Computed values

HSE06 predicts that La substituting for Y in Y6MoO12 (space group R-3) (16.7% La) has a cell length a of 9.806 angstrom, a c lattice constant of 9.415 angstrom, a mean dopant–neighbour distance over the 7 closest atoms of 2.454 angstrom and a change in cell volume per atom of 3.151 %. PBEsol gives substitutional Ga on the Mn site (Ga_{Mn}) in orthorhombic MnAl6 (1/4 substitution) a substitution energy E_sub of 2.43 eV.